Ni3Pb (Pm-3m), on the lattice of Pd3Pb
functional: HSEsol
maximum local spin moment: 0.766 μB